DFT results

Crystal & Case & Functional & Remark & C_Q(¹⁷O) [MHz] \\
\hline
reduced-density amorphous InGaZnO4 (ρ = 4.75 g cm⁻³) & O atom (bonded to 2 In and 2 Zn; 2.86 Å from the defect) at an O vacancy holding two H (charge +2; as one H on metal and a hydroxyl; the missing O was bonded to 1 In and 3 Zn; nearest metals Zn at 1.9 Å, In at 1.9 Å, Zn at 2.0 Å, Zn at 3.1 Å and Zn at 3.2 Å) & HSE06 on r2SCAN geometries & such values missed their lab check; a learned potential made the glass & -2.63 \\
amorphous phase of In-Ga-Zn-O with 1:1:2 cation stoichiometry & O atom (bonded to 1 Ga and 3 Zn; 2.87 Å from the defect) at an O vacancy holding one H (charge +1; as H on metal; the missing O was bonded to 1 In and 2 Zn; nearest metals Zn at 1.8 Å, Zn at 1.9 Å, In at 2.8 Å, Zn at 2.8 Å and Zn at 3.3 Å) & HSE06 on r2SCAN geometries & such values missed their lab check; a learned potential made the glass & -2.58 \\